Simulation summary

At the r2SCAN+rVV10 level, a neutral In atom on Ga's site in H-covered 2×2 GaN(0001) with adsorbed N adatoms (1.05 nm² cell) shows a Bader charge of the In atom (in the top atomic layer (a covered site)) of 1.41 e, a Bader charge of the In atom (in the top atomic layer (a site that bears an adatom)) of 1.56 e, a Bader charge of the In atom (in the third atomic layer) of 1.55 e and a Bader charge of the In atom (in the fifth atomic layer) of 1.58 e.

According to r2SCAN+rVV10, AlN in the flat-layer P6_3/mmc-type hexagonal structure (planarity imposed), with Zn on 8.33% and Si on 8.33% of cation sites (clamped to the wurtzite phase's (0001) plane at +3% biaxial strain, one quasi-random Al40Zn4Si4N48 cell) (remark: not checked against measurements) has a unit-cell parameter a of 3.194 angstrom and a c-axis length of 4.298 angstrom.